{"compound": "ordered Mg0.25Hg0.25Cd0.5Se", "space_group": "I-42m", "method": "r2SCAN+rVV10", "rate of change of the band gap with pressure [meV/GPa]": 48.9, "calculated band gap volume deformation potential [eV]": -2.58, "calculated derivative of the smallest direct gap with respect to ln V [eV]": -2.58, "bulk modulus −V(∂P/∂V) [GPa]": 52.7}
{"compound": "BiAuSeS", "space_group": "R3m", "method": "r2SCAN+rVV10", "rate of change of the band gap with pressure [meV/GPa]": 109, "calculated band gap volume deformation potential [eV]": -4.29, "calculated derivative of the smallest direct gap with respect to ln V [eV]": -3.56, "bulk modulus −V(∂P/∂V) [GPa]": 39.5}
{"compound": "C2H6N2S", "space_group": "P-1", "method": "r2SCAN+rVV10", "rate of change of the band gap with pressure [meV/GPa]": -108, "calculated band gap volume deformation potential [eV]": 1.24, "calculated derivative of the smallest direct gap with respect to ln V [eV]": 0.70, "bulk modulus −V(∂P/∂V) [GPa]": 11.4}
{"compound": "YCrTaO6", "space_group": "P-31c", "method": "r2SCAN+U", "rate of change of the band gap with pressure [meV/GPa]": 4.7, "calculated band gap volume deformation potential [eV]": -0.78, "calculated derivative of the smallest direct gap with respect to ln V [eV]": 0.04, "volume scaling exponent of the magnetic moment": 0.35, "bulk modulus −V(∂P/∂V) [GPa]": 165}
{"compound": "InV3O8", "space_group": "P1", "method": "r2SCAN+U", "rate of change of the band gap with pressure [meV/GPa]": -30.7, "calculated band gap volume deformation potential [eV]": 4.18, "calculated derivative of the smallest direct gap with respect to ln V [eV]": 4.67, "volume scaling exponent of the magnetic moment": 0.32, "bulk modulus −V(∂P/∂V) [GPa]": 136}
{"compound": "A-site-ordered perovskite YCu3Co4O12", "method": "r2SCAN+U", "rate of change of the band gap with pressure [meV/GPa]": 6.8, "calculated band gap volume deformation potential [eV]": -1.69, "calculated derivative of the smallest direct gap with respect to ln V [eV]": -1.67, "bulk modulus −V(∂P/∂V) [GPa]": 249}
{"compound": "C30H30N2O16Y2", "space_group": "P-1", "method": "r2SCAN+rVV10", "rate of change of the band gap with pressure [meV/GPa]": -116, "calculated band gap volume deformation potential [eV]": 1.80, "calculated derivative of the smallest direct gap with respect to ln V [eV]": 1.54, "bulk modulus −V(∂P/∂V) [GPa]": 15.5}
{"compound": "C12H12Br4CuN2", "space_group": "P-1", "method": "r2SCAN+rVV10", "rate of change of the band gap with pressure [meV/GPa]": -3.6, "calculated band gap volume deformation potential [eV]": 0.04, "calculated derivative of the smallest direct gap with respect to ln V [eV]": -0.01, "bulk modulus −V(∂P/∂V) [GPa]": 11.3}